{"formula": "CaSnBi2", "sg": "I-42d", "case": "temperature: 300, bands: hse06", "xc": "derived from Boltzmann transport at a constant relaxation time (r2SCAN's bands fitted to HSE06's, with spin-orbit coupling), and from Boltzmann transport with scattering in proportion to the density of states (r2SCAN's bands fitted to HSE06's, with spin-orbit coupling)", "zero-doping Seebeck coefficient α at 300 K on which the constant-τ and τ⁻¹ ∝ DOS models agree [μV/K]": 49}
{"formula": "Ni3Hf7S14", "sg": "P-3, No. 147", "case": "temperature: 300, bands: hse06", "xc": "derived from Boltzmann transport at a constant relaxation time (r2SCAN's bands fitted to HSE06's, with spin-orbit coupling), and from Boltzmann transport with scattering in proportion to the density of states (r2SCAN's bands fitted to HSE06's, with spin-orbit coupling)", "zero-doping Seebeck coefficient α at 300 K on which the constant-τ and τ⁻¹ ∝ DOS models agree [μV/K]": -334}